{"compound": "GaSb", "space_group": "F-43m", "system": "in shear on (111) along [1-10], other stresses relaxed", "method": "DFT (r2SCAN)", "distance between the Ga-Sb neighbours that the load stretches most (at 17.5% shear strain) [Å]": 2.692, "distance between the Ga-Sb neighbours that the load stretches most (at 21% shear strain) [Å]": 2.705, "distance between the Ga-Sb neighbours that the load stretches most (at 24.5% shear strain) [Å]": 2.718, "distance between the Ga-Sb neighbours that the load stretches most (at 28% shear strain) [Å]": 2.731, "distance between the Ga-Sb neighbours that the load stretches most (at 31.5% shear strain) [Å]": 2.743, "distance between the Ga-Sb neighbours that the load stretches most (at 35% shear strain) [Å]": 2.758}